DFT results

Within DD-PBE0 on HSE06 geometries, N on O's site next to a vacancy of O in beta-Ga2O3 [C2/m] (charge 0, spin 1/2, on the O site with 3 Ga at a mean 1.91 Å and the O site with 4 Ga at a mean 2.01 Å, about Cs symmetry, nucleus: Ga with 3 O at 1.85 to 1.88 Å, with the most spin) (remark: this charge is never the stable one) is found to have a quadrupole coupling eQVzz/h of ⁶⁹Ga of 16.1 MHz and a net spin on the atom (in its Voronoi cell) of 0.494 electrons.
Si on Ga's site next to Zn on Ga's site in InGaZnO4 [P2/m] (Ga and Zn ordered in rows, charge +1, spin 1/2, about C1 symmetry, nucleus: Ga with 5 O at 1.85 to 2.14 Å, 1.94 Å from the atom with the most spin) was studied in PBEsol on HSE06 geometries, where its quadrupole coupling eQVzz/h of ⁶⁹Ga equals 11.6 MHz and its net spin on the atom (in its Voronoi cell) equals -0.005 electrons.
Within DD-PBE0 on HSE06 geometries, Fe on Ga's site next to interstitial H in wurtzite GaN [P63mc] (charge 0, spin 2, about Cs symmetry, nucleus: Ga with 4 N at 1.92 to 1.96 Å, 3.25 Å from the atom with the most spin, mean of 2 alike) is found to have a quadrupole coupling eQVzz/h of ⁶⁹Ga of -5.24 MHz and a net spin on the atom (in its Voronoi cell) of 0.011 electrons.